First-principles data

Formula & System & Functional & Remark & Forward barrier from the adsorbed state [eV] \\
\hline
α-cristobalite SiO2(101) with 4.9 single silanols per nm² & etch step (*O)SnF3 + HF(g) + H2O(g) → *OH + H2O(g) + SnF4(g) (HF breaking the last Sn-O back bond, with H2O as the proton's relay; once the site has reacted with 2 HF; Sn in place of the reacting Si atom; the site also has a dative bond to *OH), 1.63 nm² cell & r2SCAN+rVV10 & this method missed its lab check on barriers; a barrierless path may exist; a higher saddle may lie on the way; a lower adsorbed state, with the proton already passed, may exist; a proton is already shared or passed in the adsorbed state; the saddle covers only a later part of the step & 1.03 \\